First-principles data

crystal & symmetry & case & theory & remark & result \\
\hline
AlAs & F-43m & intrinsic stacking fault on (111), under 3% tensile strain along the plane's normal, counting the work against that constant stress, repeated every 47 Å & TASK on r²SCAN geometries & not checked against measurements; a shift away from the gap comes only from the repetition & calculated narrowing of the energy gap Eg -0.019 eV; ΔEv relative to the perfect crystal 0.019 eV; conduction-band-edge shift with respect to the defect-free crystal, ΔE_CBM 0.038 eV \\
BN & F-43m & intrinsic stacking fault on (111), repeated every 48 Å & r²SCAN & not checked against measurements; a shift away from the gap comes only from the repetition & calculated narrowing of the energy gap Eg -0.001 eV; ΔEv relative to the perfect crystal 0.035 eV; conduction-band-edge shift with respect to the defect-free crystal, ΔE_CBM 0.036 eV \\
cubic BAs & F-43m & hexagonal stacking inclusion, four layers thick, on (111), both interfaces combined, period 53 Å & r²SCAN & not checked against measurements; a shift away from the gap comes only from the repetition & calculated narrowing of the energy gap Eg 0.067 eV; ΔEv relative to the perfect crystal 0.102 eV; conduction-band-edge shift with respect to the defect-free crystal, ΔE_CBM 0.035 eV \\
cubic zinc sulfide (ZnS) & F-43m & (110) antiphase boundary, one fault every 32 Å, translated parallel to the plane from the ideal position, stretched 3% perpendicular to it at constant stress, mechanical work included & HSE06 on r²SCAN geometries & not checked against measurements & calculated narrowing of the energy gap Eg 1.769 eV; ΔEv relative to the perfect crystal 1.372 eV; conduction-band-edge shift with respect to the defect-free crystal, ΔE_CBM -0.397 eV; calculated energy gap Eg of the pristine crystal (no fault) 3.162 eV \\